Computed values

crystal  space group  system  functional  remark  result
MnCr3Ga2  Amm2  -  TASK  -  calculated electronic band gap 0.00 eV
tetragonal MgAuCu2(100) slab  I4/mmm  5.8 Å film  DFT (PBEsol)  doubtful: the k-mesh, or the interpolation on it, may be too coarse  work function Φ 4.28 eV
TiCoPtGa  -  (100) film, about 10 Å thick, with Pb for the outermost Ga  HSE06 hybrid DFT  -  N(E) within ~0.2 eV of E_F 0.518 states/eV per atom
orthorhombic Pt3Sn2  Pnma  -  r2SCAN meta-GGA  -  volume 18.7 A^3/atom